r²SCAN predicts that tetragonal CaPt₄Au₈ (I4/mmm) has a ρλ along the worst axis of 14.2 ×10⁻¹⁶ Ω m². r²SCAN gives Cr2SbS2 (P21/m) an ωp of 2.25 eV, a Fermi velocity vF (rms) of 3.75 ×10⁵ m/s, a bulk resistivity × electron mean free path of 38.7 ×10⁻¹⁶ Ω m², a lowest Drude plasma frequency of 1.07 eV, a largest intraband plasma frequency of 3.31 eV and a resistivity–mean free path product along the best axis of 19.1 ×10⁻¹⁶ Ω m².